Calculated properties

compound & functional & result \\
\hline
Si⁰–Si²⁺–O pathway for silicon migration in model D of the Si(110)–SiO$_2$ interface (case 25: r_Si–Si = 2.35 Å, θ_Si–O–Si = 134°) & r2SCAN (VASP, relaxed) & E$_{form}$ vs. the atom in crystalline Si 2.46 eV; E$_{mig}$ 1.33 eV \\
indium incorporated on the silicon site surrounded by 2 Ni, 2 Ge and 2 Si (plane 2, site 3) in sample 3 of Si$_{0.5}$Ge$_{0.5}$ contacted with amorphous Ni$_{0.50}$(Si,Ge)0.50 & PET-MAD (a learned potential, unrelaxed) & E$_{seg}$ relative to the bulk 0.603 eV \\
carbon impurity in an open-volume site of an amorphous Ti$_{0.33}$Si$_{0.67}$ contact film on silicon (site 1, empty coordination shell, sample 2) & r2SCAN (VASP, relaxed) & E$_{seg}$ relative to the bulk 0.373 eV; electron barrier height shift -0.149 eV; dopant-induced volume change -13.3 Å^3 \\
O2 on Al(111), with oxygen at 1/2 ML & r2SCAN (VASP) & O$_2$ dissociation barrier 0.00 eV; dissociative adsorption energy of O$_2$ -10.6 eV; work function of the surface without the incoming O$_2$ 4.18 eV \\
Ga for Si in plane 3 (site 4, with 4 Si as neighbours) at a contact of amorphous Ti0.50Si0.50 on Si, sample 14 & a tunnelling model on HSE06 (our DFT code, unrelaxed) & decimal logarithm of the specific contact resistivity in ohm cm² -8.96 \\
carbon diffusion via O-Si⁴⁺-O around site 126 (Si-O-Si bond angles of 162° and 131°) in -1.0%-strained amorphous SiO$_2$ in the presence of an O vacancy & PET-MAD (a learned potential) & E$_{form}$ vs. the atom in crystalline Si 3.50 eV; ΔE of the hop -0.466 eV \\
H diffusing by the O-Si⁴⁺-O route at the (111)-oriented Si/SiO$_2$ boundary with +4.0% applied strain (structure E, around site 1, 121° and 128° Si-O-Si bridges) & PET-MAD (a learned potential) & E$_{form}$ vs. the atom in crystalline Si 0.0291 eV; E$_{mig}$ 0.995 eV \\
insertion of N(NH$_2$) into the H$_3$Si–SiH$_3$ bond & ωB97M-V (Psi4, basis: jun-cc-pV(Q+d)Z) & insertion barrier height 11.74 kJ mol⁻¹; energy of reaction -291.29 kJ mol⁻¹; S–T gap of the attacking species 63.99 kJ mol⁻¹ \\
CF2 leaving F2(H3SiO)Si-CF3 & CCSD(T) at the basis limit & activation energy 1.298 eV; energy of reaction (Δ$_r$E) 0.442 eV \\
a-Ti$_{0.33}$(Si,Ge)0.67/Si$_{0.5}$Ge$_{0.5}$ (contact sample 3, dopant: As on Ge, plane 3, site 3, NN: 3 Ge, 1 Si) & PET-MAD (a learned potential, unrelaxed) & E$_{seg}$ relative to the bulk -0.00558 eV \\
O-covered Be(0001) under a strain of -3.9% & BEEF-vdW (Quantum ESPRESSO, free layers: 2, k points: 12, layers: 4) & energy of adsorption of oxygen at 1/4 ML surface coverage -3.63 eV; adsorption energy E$_{ads}$ of the O added between 1/4 and 1/2 ML -2.82 eV; incremental adsorption energy of O from 1/2 to 1 ML coverage 0.203 eV; work function change at 1/4 ML 0.49 eV; perpendicular O vibrational frequency at 1/4 ML 530 1/cm \\
oxygen on a monolayer of Mo on W(110), after 30 L of O2 at 700 K & PET-MAD (a learned potential) & adsorption energy of the last-adsorbed oxygen atoms -4.26 eV; integral adsorption energy per O atom -4.69 eV \\
Sb dopant occupying Si site 2 in plane 1 of an amorphous Ti$_{0.50}$Si$_{0.50}$ contact to Si (2 Ti and 2 Si nearest neighbors, sample 10) & HSE06 with spin–orbit coupling & E$_{seg}$ relative to the bulk -1.40 eV; electron barrier height shift -0.114 eV \\
insertion of SiH(SiH$_3$) into the H$_3$Si–PH$_2$ bond & CCSD(T) at the basis limit & precursor complex binding energy 113.77 kJ mol⁻¹; insertion barrier height -31.86 kJ mol⁻¹; energy of reaction -234.45 kJ mol⁻¹ \\
Sb_Si defect coordinated to 1 Ge and 3 Si at site 2 in plane 4 of Si$_{0.5}$Ge$_{0.5}$/a-Ti$_{0.50}$(Si,Ge)0.50 junction sample 9 & r2SCAN (VASP, relaxed, spin orbit: False) & E$_{seg}$ relative to the bulk -0.261 eV; electron barrier height shift -0.594 eV; dopant-induced volume change 12.5 Å^3 \\
O2 on Os(0001), with oxygen at 1/2 ML & PET-MAD (a learned potential) & O$_2$ dissociation barrier 0.00 eV; dissociative adsorption energy of O$_2$ -5.42 eV \\
(210) symmetrical tilt boundary (Σ = 5) in rhodium & LDA (SIESTA, unrelaxed, basis: double-ζ polarised, transmission mesh ang: 130) & area-specific resistance 0.3109 fΩ m² \\
Pd hopping along Si³⁺-Si³⁺-O at a Si(001)/SiO2 interface, model B (entry 1: Si-Si 2.26 Å, Si-O-Si 123°) at +1.4% strain & HSE06 (CP2K, on relaxed structures) & ΔE of the hop 2.38 eV; E$_{mig}$ 2.38 eV \\
sample 10 of the contact of amorphous Ti$_{0.50}$Si$_{0.50}$ on silicon with Si replaced by B at plane 3, site 2 (4 Si neighbours) & a tunnelling model on HSE06 with spin–orbit coupling & decimal logarithm of the specific contact resistivity in ohm cm² -9.05 \\
(H$_3$C)$_3$Si-CF$_3$ splitting off CF$_2$ & OrbMol (a learned potential, on PBE0 structures) & activation energy 1.665 eV; energy of reaction (Δ$_r$E) 0.761 eV \\
oxygen chemisorbed on a one-atom-thick nickel overlayer on the (111) face of copper at -2 percent strain & the mean of r2SCAN and BEEF-vdW & energy of adsorption of oxygen at 1/4 ML surface coverage -2.53 eV; adsorption energy E$_{ads}$ of the O added between 1/4 and 1/2 ML -1.51 eV; incremental adsorption energy of O from 1/2 to 1 ML coverage 0.0674 eV; work function change at 1/4 ML 0.74 eV; perpendicular O vibrational frequency at 1/4 ML 504 1/cm; surface–subsurface layer swap energy with adsorbed O 0.33 eV per atom \\
O-covered Tc(0001) under a strain of -1.8% & the mean of r2SCAN and BEEF-vdW & energy of adsorption of oxygen at 1/4 ML surface coverage -3.49 eV; adsorption energy E$_{ads}$ of the O added between 1/4 and 1/2 ML -3.23 eV; incremental adsorption energy of O from 1/2 to 1 ML coverage -2.69 eV; work function change at 1/4 ML 0.38 eV; perpendicular O vibrational frequency at 1/4 ML 527 1/cm; surface–subsurface layer swap energy with adsorbed O 0.00 eV per atom \\
Co Σ17(410) GB with F interstitials at both site 1 and site 3 & PET-OMATPES (a learned potential) & segregation energy per point defect -2.50 eV; boundary energy γ -1.72 J/m²; excess volume per unit grain boundary area 1.03 angstrom \\
Σ11(113) grain boundary in Mo with its roomy atom taken out and S for its tight atom & PET-MAD (a learned potential) & segregation energy per point defect -1.36 eV; excess volume per unit grain boundary area 0.982 angstrom \\
Al dopant occupying Si site 2 in plane 2 of an amorphous Ti$_{0.50}$Si$_{0.50}$ contact to Si (1 Ti and 4 Si nearest neighbors, sample 7) & r2SCAN & dopant-induced volume change 1.99 Å^3; energy retained once the dopant has been removed 0.014 eV; magnitude of the volume change remaining once the dopant is removed 2.2 Å^3 \\
P hopping along Si³⁺-O-Si⁴⁺ at a Si(001)/SiO2 interface, model B (across 2: Si-O-Si 125°) at -1.2% strain & HSE06 (VASP, on relaxed structures, arrangements: 3) & E$_{form}$ vs. the atom in crystalline Si 3.97 eV; ΔE of the hop 0.681 eV \\
Cu Σ3(111) grain boundary with a vacancy at the loose site and substitutional S at the tight site (3-fold supercell) & LDA (CP2K, unrelaxed, minimal basis) & area-specific resistance 0.7777 fΩ m² \\
the insertion of Al(CH3) into H3Si-Br & MP2 (Psi4) & precursor complex binding energy 10.67 kJ mol⁻¹; insertion barrier height 27.20 kJ mol⁻¹; energy of reaction -195.23 kJ mol⁻¹ \\
a Σ27(115) grain boundary in Rh with B in hole 1 & r2SCAN (our DFT code, on a learned potential's structure, mesh ang: 36) & segregation energy per point defect -1.11 eV; boundary energy γ 0.486 J/m² \\
O/Pt/Ir/Pt(111) at -4.5% strain & r2SCAN (VASP, four layers) & energy of adsorption of oxygen at 1/4 ML surface coverage -0.758 eV; adsorption energy E$_{ads}$ of the O added between 1/4 and 1/2 ML 0.0701 eV; work function change at 1/4 ML 0.39 eV; perpendicular O vibrational frequency at 1/4 ML 508 1/cm \\
Cu Σ17(530) GB with interstitial C at site 3 and substitutional S at the small-volume site & PET-MAD (a learned potential) & segregation energy per point defect -0.698 eV; boundary energy γ 0.306 J/m²; excess volume per unit grain boundary area 0.734 angstrom \\
Σ13(320) grain boundary in Mo with C in hole 1 and C in hole 3 and O for its tight atom & LDA (CP2K, unrelaxed, basis: double-ζ polarised) & area-specific resistance 1.126 fΩ m² \\